Calculated properties

## Co3FeNi3Pt [P-4m2]
EAM (force field) results
volume per atom: 11.3 Å^3/atom